Simulation summary

CoIrV (space group P6_3/mmc), (0001) in-plane biaxial strain of -1.5% by MACE-MPA-0 (machine-learned potential) (remark: without LO-TO splitting) => highest-frequency Γ mode without LO–TO splitting 247 cm⁻¹